## KTiS2 in R3m, (11-20) facet, 7.1 Å film
r2SCAN+D3(BJ) results
ionization potential: 2.2 eV

## W4B3 in C2/m
WC results
DOS within ~0.2 eV of E_F: 0.447 states/eV per atom

## palladium silicide (Pd2Si) in P31m, Re substituting for Si (site 2 of 2), 1 in 9
revTPSS results
DOS within ~0.4 eV of E_F: 0.333 states/eV per atom

## MgCu2SnSe4 in P-42m, S substituting for Se, 1 in 16
hybrid DFT (HSE06) results
remark: doubtful: it includes the strain energy of another functional's geometry
substitution energy E_sub: -0.1 eV